Computed values

Calculations on Tl8Pb in I4/mmm with derived from the RPA on formation and cohesion (on r²SCAN's orbitals) yield a RPA formation energy of the compound per Tl atom of 0.04 eV.